DFT results

DFT (PBEsol) run on AuBi₂Y (space group P4/mmm), neutral Au-on-Bi antisite defect (Au_Bi), simulation box of 32 atoms finished: density of states within about 0.4 eV of the Fermi level = 0.461 states/eV per atom